First-principles data

[r²SCAN+rVV10 shifted to the HSE06 gap] LiReO2F4 (P-421m): static refractive index n(0) = 1.81, ion-clamped dielectric constant = 3.26, RI at 589 nm = 1.84, birefringence in the long-wavelength limit = 0.021, birefringence Δn at 589 nm = 0.025, Abbe number = 30
[r²SCAN shifted to the HSE06 gap] Fr2RaAm2O7 (I4/mmm, #139): static refractive index n(0) = 2.15, ion-clamped dielectric constant = 4.61, RI at 589 nm = 2.25, birefringence in the long-wavelength limit = 0.063, birefringence Δn at 589 nm = 0.047, direct absorption edge (α = 1 μm⁻¹) = 2.77 eV
[r²SCAN+U shifted to the HSE06 gap] Mn3(PO4)2 (P2_1/c, #14): static refractive index n(0) = 1.70, ion-clamped dielectric constant = 2.88, RI at 589 nm = 1.71, birefringence in the long-wavelength limit = 0.022, birefringence Δn at 589 nm = 0.023, Abbe number = 60
[r²SCAN+rVV10 shifted to the HSE06 gap] TlSnBr3 (R3c, #161): static refractive index n(0) = 2.25, ion-clamped dielectric constant = 5.04, RI at 589 nm = 2.39, birefringence in the long-wavelength limit = 0.064, birefringence Δn at 589 nm = 0.073, Abbe number = 11
[r²SCAN+rVV10 shifted to the HSE06 gap] C11H8N2OPbS (P-1, #2): static refractive index n(0) = 1.99, ion-clamped dielectric constant = 3.95, RI at 589 nm = 2.09, birefringence in the long-wavelength limit = 0.476, birefringence Δn at 589 nm = 0.555, Abbe number = 12
[r²SCAN+U shifted to the HSE06 gap] Ba2AlWO6 (I4/mmm, #139): static refractive index n(0) = 2.18, ion-clamped dielectric constant = 4.77, RI at 589 nm = 2.27, birefringence in the long-wavelength limit = 0.070, birefringence Δn at 589 nm = 0.056, direct absorption edge (α = 1 μm⁻¹) = 2.86 eV
[r²SCAN shifted to the HSE06 gap] alpha-FeP4 (P21/c): static refractive index n(0) = 3.68, ion-clamped dielectric constant = 13.5, RI at 589 nm = 4.19, birefringence in the long-wavelength limit = 0.065, birefringence Δn at 589 nm = 0.073, direct absorption edge (α = 1 μm⁻¹) = 2.31 eV
[r²SCAN shifted to the HSE06 gap] Ir3Si5 (P2_1/c, #14): static refractive index n(0) = 3.98, ion-clamped dielectric constant = 15.9, RI at 589 nm = 5.06, birefringence in the long-wavelength limit = 0.083, birefringence Δn at 589 nm = 0.407, direct absorption edge (α = 1 μm⁻¹) = 1.67 eV [measured: Ir3Si5 (P21/c): refractive index 2.964 (at 400 nm, polycrystalline film, spectroscopic ellipsometry)]